Computed values

Crystal	Space group	Case	Method	Remark	Result
Zn	P6_3/mmc	(11-20) cleavage, cut across the 1.30 Å interlayer gap	DFT (r2SCAN)	-	decohesion stress at 0.15 Å opening without atomic relaxation 9.16 GPa; decohesion stress at 0.3 Å opening without atomic relaxation 14.0 GPa; decohesion stress at 0.45 Å opening without atomic relaxation 16.2 GPa; decohesion stress at 0.56 Å opening without atomic relaxation 16.6 GPa; decohesion stress at 0.6 Å opening without atomic relaxation 16.5 GPa; decohesion stress at 0.8 Å opening without atomic relaxation 15.4 GPa
Ru	P6_3/mmc	brittle cleavage along a (0001) sheet of Hf solutes occupying Ru lattice sites, 3.95 Hf atoms/nm² (1 per 4 primitive surface cells), charge-neutral supercell, cleaved between atomic layers 2.13 Å apart	DFT (r2SCAN)	-	decohesion stress at 2.2 Å opening without atomic relaxation 7.70 GPa
cobalt silicide (CoSi2)	Fm-3m	(211) cleavage, CaF2 prototype, layer spacing at the cut 1.08 Å, each side ending in a mixed Co/Si plane	DFT (r2SCAN)	-	decohesion stress at 1.05 Å opening without atomic relaxation 23.1 GPa; decohesion stress at 1.4 Å opening without atomic relaxation 15.6 GPa; decohesion stress at 1.9 Å opening without atomic relaxation 7.30 GPa; decohesion stress at 2.6 Å opening without atomic relaxation 2.73 GPa; decohesion stress at 3.6 Å opening without atomic relaxation 0.86 GPa
Rh	Fm-3m	brittle cleavage along a (111) sheet of Y solutes occupying Rh lattice sites, 4.0 Y atoms/nm² (1 per 4 primitive surface cells), charge-neutral supercell, cleaved between atomic layers 2.19 Å apart	DFT (r2SCAN)	r2SCAN probably overstates the clean faces' magnetism	decohesion stress at 2.2 Å opening without atomic relaxation 5.09 GPa